Simulation summary

Crystal & Space group & Method & v$_t$ (polycrystal) [km s⁻¹] & Debye temperature derived from elastic moduli [K] \\
\hline
orthorhombic Au$_3$NbSe$_2$Te$_2$ & Cmm2, No. 35 & DFT (PBEsol) & 1.518 & 165.4 \\
monoclinic Na$_2$ThPbSeS$_3$ & Pm, No. 6 & hybrid DFT (HSE06) & 2.033 & 227.3 \\
monoclinic CdZn$_5$STe$_5$ & Cm, No. 8 & DFT (PBEsol) & 1.977 & 218.8 \\
monoclinic HgBi$_2$F$_8$ & C2/m, No. 12 & DFT (PBEsol) & 1.560 & 208.1 \\